First-principles data

We ran LDA on r2SCAN+rVV10 geometries on a free-standing (0001) film of 6 cation layers cut from hexagonal (P-3m1) La2O3 (indexed on a 3.9 × 3.9 × 6.1 Å cell, 2×2 cell, bare, doped with 2 Sr for La and 1 O vacancy per 53 Å² cell, dopants in the second cation layer) (remark: not checked against measurements) and found that its solution energy (taking up rock-salt SrO and giving off hexagonal La2O3) is 0.669 eV per Sr and its change on doping in the vacuum-level step (face near the dopants minus far face) is 0.17 eV.